Compound & System & Method & Total gallium spin population [electrons] & Total manganese spin population [electrons] & Total nitrogen spin population [electrons] & Total oxygen spin population [electrons] \\
\hline
wurtzite GaN & oxygen-manganese pair (O$_\text{N}$–Mn$_\text{Ga}$), charge 0, spin 5/2, about Cs symmetry & r2SCAN on HSE06 geometries & 0.11 & 4.50 & 0.31 & 0.07 \\